* tetragonal ZrP2S6 in P4_2/m: r²SCAN ΔE_rxn for S(s) loss 0.45 eV per S atom, relative mass loss Δm/m_0 for the first S removal step 37.1 %
* GdFeO3-type barium zirconium sulfide: r2SCAN+rVV10 ΔE_rxn for S(s) loss 2.05 eV per S atom, relative mass loss Δm/m_0 for the first S removal step 6.6 %